## elementary step NBN* + * → BN* + N* on Rh(211)
RPBE//rev-vdW-DF2 results
remark: the barrier may be too low, as DFT didn't follow the whole path
activation energy from the adsorbed reactant: 0.57 eV

## elementary step CNH* + * → CN* + H* on Mo(110)
RPBE//rev-vdW-DF2 results
activation energy from the adsorbed reactant: 0.87 eV

## CHCHC* dissociation into CHC* and CH* on Ir(111)
RPBE//rev-vdW-DF2 results
activation energy from the adsorbed reactant: 1.29 eV

## O2* dissociation to 2 O* on Cp/Ru(0001) at 1.3 Cp/nm², 1.59 nm² cell
rev-vdW-DF2 results
remark: this method missed its lab check on clean surfaces' barriers; an adsorbed state may be short-lived; it may split as it lands
activation energy from the adsorbed reactant: 0.01 eV

## reaction H2* → 2 H* on Si-terminated hexagonal MoSi2(10-11)
RPBE//rev-vdW-DF2 results
activation energy from the adsorbed reactant: 0.80 eV
transition-state energy relative to the gas-phase reactant: 0.81 eV

## elementary step NH2N* + * → NHN* + H* on W(110)
rev-vdW-DF2 results
remark: this method missed its lab check
activation energy from the adsorbed reactant: 1.13 eV

## reaction CoCp(CO)2* → CoCp(CO)* + CO* on Si-terminated CoSi2(111)
optB88-vdW//rev-vdW-DF2 results
remark: the same calculation in rev-vdW-DF2 missed its lab check
activation energy from the adsorbed reactant: 0.88 eV
transition-state energy relative to the gas-phase reactant: -0.44 eV

## reaction cyclo[CH(SiCl)CHCHCHCH]* → cyclo[CH(Si)CHCHCHCH]* + Cl* on Si-terminated C49-TiSi2(021) (axes a < c < b)
r2SCAN+rVV10//rev-vdW-DF2 results
remark: the same calculation in rev-vdW-DF2 missed its lab check
activation energy from the adsorbed reactant: 0.70 eV